Simulation summary

At the LDA level, a (100)-oriented surface of gold indium antimonide Au3InSb2 (No. 139) (thickness t = 7.9 Å) shows a vacuum work function of 4.7 eV.
At the DD-RSH-CAM level, a neutral zinc self-interstitial (Zn_i) in MgZn5S5Te (No. 156) (periodic cell with 48 atoms) shows a calculated largest eigenvalue gap in the neighborhood of the Fermi level of 1.272 eV and a calculated energy of the lowest unoccupied state relative to the highest occupied state of 1.272 eV.
According to r²SCAN, a neutral F interstitial in SrPtWO6 (P312) (27-atom cell) has a total spin moment ms of the cell of 1 Bohr magnetons and a largest local magnetic moment (spin contribution) of 0.397 Bohr magnetons.
According to r²SCAN, a (010)-oriented surface of nickel zirconium germanide Ni2Zr3Ge4 (No. 12) (thickness t = 6.0 Å) has a DOS near EF (about ±0.2 eV) of 0.625 states/eV per atom.